Simulation summary

VO(AsO4) (Pnma), reaction: release_O2
functional: the RPA on a reaction (on r²SCAN's orbitals)
ΔE_RPA for O2 evolution: 2.90 eV per molecule